DFT results

VSe2, sheet by LDA (remark: without LO-TO splitting) → highest Γ-point phonon frequency 384 cm⁻¹
NdGaGe (P-6m2) by r²SCAN (remark: not the ground state) → magnetization M 1.2 μB/atom